With PBEsol ΔSCF on r2SCAN+rVV10 geometries, we obtain for a W atom (in F4W; bonded to 4 F, and to Ta of the surface) of reacted WF6 (split into F4W (on Ta) and 2 × F (on Ta)) on bare Ta(110) (coverage 0.81 per nm²) (remark: its lab check passed, but had no case like this; its calibration, in a metal, may not carry over; other products may be lower; less sure for a transition metal in a compound) a core-level W 4f7/2 binding energy (from the Fermi level, calibrated to one measured line) of 32.33 eV.